Computed values

compound	symmetry	case	theory	remark	result
tetragonal TiRu2Pt2Al3	#99	(110) surface, 4.4 Å film	GGA-PBEsol	-	DOS near EF (about ±0.2 eV) 0.762 states/eV per atom
Co2Pt2Cu5	Imm2	-	MACE-MPA-0 (machine-learned potential)	-	modulus of rigidity (Hill average) 59.74 GPa; modulus of elasticity (Hill average) 159.5 GPa; max. Γ phonon freq. (computed cell) 222.3 cm⁻¹; enthalpy of mixing ΔH_mix from the I4/mmm end members Co4Cu5 and Pt4Cu5 -24.92 meV atom⁻¹; Hill-averaged Poisson ratio 0.335; polycrystalline P-wave velocity 4.481 km/s
rhombohedral KNaSn2Cl6	#146	neutral sodium on the tin site (Na_Sn) (6-fold site), 30-atom cell, from the pure elements	GGA-PBEsol	-	formation energy -1.07 eV
La2YNi2B2N3	I4/mmm	(100) surface, 3.6 Å film	r²SCAN	-	electron work function 2.69 eV
L12 Pd3Sn	-	(311) surface, 4.8 Å film	HSE	-	calculated VBM–CBM gap 0.00 eV
monoclinic Y2ScIn3Se6	#12	(010) surface, 6.0 Å film	MS1	doubtful: it includes the strain energy of another functional's geometry	surface formation energy 0.67 J m-2
HfIr2Ga	Fmmm	-	r²SCAN	-	volume 15.6 Å³/atom
cubic ordered FeGa0.5Al0.5	#225	neutral aluminum on the gallium site (Al_Ga), 32-atom cell	GGA-PBEsol	-	mean outward displacement of first-shell atoms from the defect site 0.022 Å; displacement d_max of the most displaced host atom 0.040 Å